{"formula": "Si2CGe (0 1 0) surface", "sg": "No. 8", "case": "5.0 Å thick", "xc": "r2SCAN meta-GGA", "work function Φ [eV]": 4.54}